Simulation summary

Sn2ZnNiU2 [P-6m2, hexagonal], (0001) plane strained biaxially by +1% | SevenNet-l3i5 (machine-learned potential) | E(ε) − E(0) 2.480 meV per atom | mean in-plane stress (negative in compression) 1.957 GPa
NbCsRb2O4 [Aem2, orthorhombic] | MACE-MPA-0 (machine-learned potential) | E_f -2.24 eV atom⁻¹
Ba2Zn2GeSn [P-6m2, hexagonal] | r2SCAN | E_f -0.60 eV atom⁻¹
SnNa2MgTe4 [I-4, tetragonal] | PBEsol (remark: without LO-TO splitting) | highest phonon wavenumber at q = 0 (without LO–TO splitting) 269 cm^-1